DFT results

NaSc₂Ti₄Nb₄N₁₁ (P6₃mc) by DFT-r2SCAN -> formation enthalpy -1.68 eV atom⁻¹
AlGeAsO₆ (Pmn2₁) by DFT-r2SCAN -> formation enthalpy -2.02 eV atom⁻¹
Mg₁₂Zn₇Al₂ (P3) by DFT-r2SCAN -> formation enthalpy -0.06 eV atom⁻¹
Hf10Ge6N (P-31m), no spin by DFT-r2SCAN -> formation enthalpy -0.93 eV atom⁻¹
Hf₄TlC₂Bi₃ (R3̄m) by DFT-r2SCAN -> formation enthalpy -0.59 eV atom⁻¹
BiAlWO₆ (P31c) by DFT-r2SCAN -> formation enthalpy -2.33 eV atom⁻¹
LiCdAl₃As₄ (P4̄3m) by DFT-r2SCAN -> formation enthalpy -0.56 eV atom⁻¹
Cd₁₅ZnSe₁₆S₁₆ (P1) by DFT-r2SCAN -> formation enthalpy -0.46 eV atom⁻¹
YAl₃C₃ (Pnma) by DFT-r2SCAN -> formation enthalpy -0.43 eV atom⁻¹
MgScHf3TiTa2N10 (Cm) by DFT-r2SCAN -> formation enthalpy -1.65 eV atom⁻¹
K₂Ra₂BaO₄ (C2/m) by DFT-r2SCAN -> formation enthalpy -2.11 eV atom⁻¹
RhTiVO6 (P21) by DFT-r2SCAN -> formation enthalpy -2.32 eV atom⁻¹
TaS (P-6m2) by DFT-PBEsol -> formation enthalpy -0.85 eV atom⁻¹
LaBC₇ (Cmcm) by DFT-r2SCAN -> formation enthalpy -0.14 eV atom⁻¹
AlB₃C₃ (P6₃22) by DFT-r2SCAN -> formation enthalpy -0.02 eV atom⁻¹
tantalum(V) oxide (Ta₂O₅) (C2/m) by r2SCAN+rVV10 -> formation enthalpy -3.10 eV atom⁻¹; vs observed: Ta2O5 (phase not stated): formation enthalpy = -2090 kJ/mol (298 K)
CaTi₃VSiN₃ (Cmcm) by DFT-r2SCAN -> formation enthalpy -1.40 eV atom⁻¹
AgCuCdSiSe₄ (I4̄) by DFT-r2SCAN -> formation enthalpy -0.45 eV atom⁻¹
RhAuBi₂ (P3̄m1) by DFT-r2SCAN -> formation enthalpy -0.11 eV atom⁻¹
CsSc₃O₅ (C2/m) by r2SCAN+rVV10 -> formation enthalpy -3.47 eV atom⁻¹
KGdHfO4 (Pnma) by DFT-r2SCAN -> formation enthalpy -3.32 eV atom⁻¹
InSb₃(PO₄)₆ (Pc) by DFT-HSE06 -> formation enthalpy -1.98 eV atom⁻¹
V₂W₂MoO₁₄ (Pmmn) by r2SCAN+rVV10 -> formation enthalpy -2.31 eV atom⁻¹
LiBaLaWO₆ (Pc) by DFT-HSE06 -> formation enthalpy -2.79 eV atom⁻¹